First-principles data

According to MACE-MPA-0 (machine-learned potential), Ce2CuAgO2S2 (P-4m2) (1 + 1 superlattice) has a formation energy from the elements of -2.0 eV atom⁻¹.

At the WC level, SnGeS4 (I-4) (1 + 1 superlattice) shows a formation energy from the elements of -0.3 eV atom⁻¹.

At the GGA-PBEsol level, Mg<sub>2</sub>ZnCdSSe<sub>3</sub> (Cm, #8) (superlattice with a 2 + 2 repeat) shows a formation energy from the elements of -0.9 eV atom⁻¹.

At the RPA@PBEsol level, D03 Fe<sub>3</sub>Ga (remark: doubtful: it includes the strain energy of another functional's geometry) shows a formation energy from the elements of -0.1 eV atom⁻¹.

At the GGA-PBEsol level, Er<sub>2</sub>SbSe (R-3m, #166) shows a formation energy from the elements of -1.5 eV atom⁻¹.

At the PET-OMat-S (machine-learned potential) level, Nb<sub>2</sub>Ru<sub>4</sub>TiAl (P4/mmm, #123) (superlattice with a 2 + 2 repeat) shows a formation energy from the elements of -0.5 eV atom⁻¹.

At the r2SCAN+D3(BJ) level, ordered Zr<sub>0.5</sub>Ti<sub>0.5</sub>S<sub>2</sub> (C2/m, #12) shows a formation energy from the elements of -1.7 eV atom⁻¹.

According to MACE-MPA-0 (machine-learned potential), Ti<sub>2</sub>AgAu (P2/m, #10) (superlattice with a 2 + 2 repeat) has a formation energy from the elements of -0.1 eV atom⁻¹.

At the BEEF-vdW level, La2ZrTiGe2 (P-4m2) (remark: doubtful: it includes the strain energy of another functional's geometry) shows a formation energy from the elements of -0.6 eV atom⁻¹.

According to SevenNet-l3i5 (machine-learned potential), TaNbPd (P4/nbm, #125) (superlattice with a 2 + 2 repeat) has a formation energy from the elements of -0.1 eV atom⁻¹.

At the rMS-RPBEl level, TiFeIrGa (F-43m, #216) shows a formation energy from the elements of -0.7 eV atom⁻¹.

According to PET-MAD-S 1.6 (machine-learned potential), W<sub>2</sub>B (Pbcn, #60) has a formation energy from the elements of -0.1 eV atom⁻¹. As measured, W2B (tetragonal, I4/mcm) has a formation enthalpy of -66.9 kJ/mol (298 K).

According to DFT-LDA, ZrRh (Cmmm, #65) (remark: doubtful: it includes the strain energy of another functional's geometry) has a formation energy from the elements of -0.8 eV atom⁻¹.

At the r²SCAN level, Cd3Hg3S4Se2 (P1) (1 + 1 superlattice) shows a formation energy from the elements of -0.5 eV atom⁻¹.

According to SCAN, LuAgTe<sub>2</sub> (P-3m1, #164) (remark: doubtful: it includes the strain energy of another functional's geometry) has a formation energy from the elements of -0.9 eV atom⁻¹.

According to HSE, CsNaZn<sub>2</sub>As<sub>2</sub> (P4mm, #99) has a formation energy from the elements of -0.5 eV atom⁻¹.

At the SevenNet-0 (machine-learned potential) level, TiPt4 (R-3m) shows a formation energy from the elements of -0.4 eV atom⁻¹.

According to SevenNet-l3i5 (machine-learned potential), TaNbV<sub>2</sub>Cr<sub>2</sub> (P-4m2, #115) (superlattice with a 2 + 2 repeat) has a formation energy from the elements of -0.1 eV atom⁻¹.

At the GGA-PBEsol level, Zr<sub>4</sub>MnFe<sub>3</sub> (P4/mmm, #123) shows a formation energy from the elements of -0.2 eV atom⁻¹.

At the SCAN+rVV10 level, YRhIn2 (Cmcm) (remark: doubtful: it includes the strain energy of another functional's geometry) shows a formation energy from the elements of -0.8 eV atom⁻¹.

At the LAK level, zircon LuVO<sub>4</sub> (remark: doubtful: it includes the strain energy of another functional's geometry) shows a formation energy from the elements of -3.3 eV atom⁻¹.

According to DFT-LDA, Mo<sub>3</sub>WTe<sub>2</sub>S<sub>2</sub>Se<sub>4</sub> (Pm, #6) (superlattice with a 2 + 2 repeat) (remark: doubtful: it includes the strain energy of another functional's geometry) has a formation energy from the elements of -0.7 eV atom⁻¹.

According to GGA-PBEsol, Zr6Ga2CN (C2/m) (1 + 1 superlattice) has a formation energy from the elements of -1.0 eV atom⁻¹.

At the r²SCAN level, Ni<sub>2</sub>ZnHgGa<sub>2</sub> (Pmmm, #47) (superlattice with a 1 + 1 repeat) shows a formation energy from the elements of -0.1 eV atom⁻¹.